{"compound": "TS of the protolysis WF₆(g) + (CH₃)₂NNH₂(g) → W(CH₃N(CH₃)NH)F₅(g) + HF(g)", "system": "singlet reaction channel", "method": "ωB97X-D3(BJ)", "W-F distance (breaking bond) [Å]": 2.24, "bond order (Mayer) of the W–F bond undergoing cleavage": 0.44, "H-N distance (breaking bond) [Å]": 1.24, "bond order (Mayer) of the H–N bond undergoing cleavage": 0.47, "W···N separation in the nascent bond [Å]": 2.12, "W–N Mayer bond order (forming bond)": 1.21}
{"compound": "gaseous WF(NH2)", "system": "name: amidofluorotungsten", "method": "ωB97X-D3(BJ)", "remark": "a ground state's spin is unsure", "W–F separation [Å]": 1.850, "W–N separation [Å]": 1.897, "F-W-N bond angle [°]": 153}
{"compound": "the product complex of the gas-phase ligand exchange WOF4 + Al(CH3)3 → WO(CH3)F3 + Al(CH3)2F", "system": "singlet", "method": "ωB97X-V", "W–F distance (bond broken in the reaction) [Å]": 2.23, "Mayer bond order (MBO) of the W–F bond cleaved during the reaction": 0.29, "Al–C distance (bond broken in the reaction) [Å]": 4.56, "Mayer bond order (MBO) of the Al–C bond cleaved during the reaction": 0.00, "r(W–C) for the bond made in the reaction [Å]": 2.10, "Mayer bond order of the new W–C bond made by the reaction": 1.11}
{"compound": "TS of the protolysis WF₆(g) + HN(CH₃)₂(g) → W(N(CH₃)₂)F₅(g) + HF(g)", "system": "singlet reaction channel", "method": "ωB97X-D3(BJ)", "W-F distance (breaking bond) [Å]": 2.58, "bond order (Mayer) of the W–F bond undergoing cleavage": 0.23, "H-N distance (breaking bond) [Å]": 1.50, "bond order (Mayer) of the H–N bond undergoing cleavage": 0.20, "W···N separation in the nascent bond [Å]": 2.06, "W–N Mayer bond order (forming bond)": 0.96}
{"compound": "intermediate species in the vapor-phase ligand exchange of WOF₄ with AlH₃ producing WH(O)F₃ and AlH₂F", "system": "spin multiplicity 1, containing both the breaking and the forming bonds", "method": "ωB97X-V", "W–F distance (bond broken in the reaction) [Å]": 2.24, "Mayer bond order (MBO) of the W–F bond cleaved during the reaction": 0.26, "Al–H distance (bond broken in the reaction) [Å]": 1.87, "Mayer bond order (MBO) of the Al–H bond cleaved during the reaction": 0.29, "r(W–H) for the bond made in the reaction [Å]": 1.83, "Mayer bond order of the new W–H bond made by the reaction": 0.63}
{"compound": "WOF₄ + Si₂H₆ → WH(O)F₃ + SiH₃SiH₂F (gas-phase ligand exchange)", "method": "ωB97X-D3(BJ)", "internuclear separation of the reacting W–F bond in the first reactant [Å]": 1.85, "W–F Mayer bond order in the first reactant (reacting bond)": 1.02, "first reactant's Hirshfeld charge on tungsten [e]": 1.01, "length of the silicon–hydrogen bond that reacts in the second reactant [Å]": 1.49, "Mayer bond order of the reacting Si-H bond in the second reactant": 0.95, "Hirshfeld partial charge on Si at the reaction site of the second reactant [e]": 0.2}
{"compound": "gaseous WF2(OH)⁻", "system": "triplet, anion of: difluoro(hydroxo)tungsten", "method": "ωB97X-D3(BJ)", "distance between the central W atom and a coordinating F atom [Å]": 1.918, "W–O separation [Å]": 1.921, "F–W–F valence angle [°]": 121, "F-W-O bond angle [°]": 120}
{"compound": "gaseous WF3⁺", "system": "singlet, cation of: tungsten trifluoride", "method": "ωB97X-D3(BJ)", "remark": "a ground state's spin is unsure", "distance between the central W atom and a coordinating F atom [Å]": 1.777, "minimum bond angle θ(F–W–F) [°]": 116, "largest ∠F–W–F [°]": 124}
{"compound": "transition state for the gas-phase ligand-exchange reaction WF₆ + TiCl₄ → WClF₅ + TiCl₃F", "system": "singlet PES, step 2/2", "method": "ωB97X-D3(BJ)", "W–F distance (bond broken in the reaction) [Å]": 2.05, "Mayer bond order (MBO) of the W–F bond cleaved during the reaction": 0.50, "Ti–Cl distance (bond broken in the reaction) [Å]": 2.42, "Mayer bond order (MBO) of the Ti–Cl bond cleaved during the reaction": 0.64, "r(W–Cl) for the bond made in the reaction [Å]": 2.54, "Mayer bond order of the new W–Cl bond made by the reaction": 0.57}
{"compound": "pre-reactive complex of the abstraction WF₆ + CH₃ → WF₅ + CH₃F in the gas phase", "system": "in the doublet electronic state", "method": "ωB97X-D3(BJ)", "W–F distance (bond broken in the reaction) [Å]": 1.83, "Mayer bond order (MBO) of the W–F bond cleaved during the reaction": 1.09, "r(C–F) for the bond made in the reaction [Å]": 3.30, "Mayer bond order of the new C–F bond made by the reaction": 0.00}
{"compound": "the reactant complex of the gas-phase abstraction WF6 + SiCl3 → WF5 + SiCl3F", "system": "doublet", "method": "ωB97X-D3(BJ)", "W–F distance (bond broken in the reaction) [Å]": 1.84, "Mayer bond order (MBO) of the W–F bond cleaved during the reaction": 1.05, "r(Si–F) for the bond made in the reaction [Å]": 3.25, "Mayer bond order of the new Si–F bond made by the reaction": 0.00}
{"compound": "gas-phase reaction WOF₄ + N₂H₄ → WO(NH₂NH)F₃ + HF", "method": "ωB97X-D3(BJ)", "internuclear separation of the reacting W–F bond in the first reactant [Å]": 1.85, "W–F Mayer bond order in the first reactant (reacting bond)": 1.02, "first reactant's Hirshfeld charge on tungsten [e]": 1.01, "length of the hydrogen–nitrogen bond that reacts in the second reactant [Å]": 1.02, "Mayer bond order of the reacting H-N bond in the second reactant": 0.99}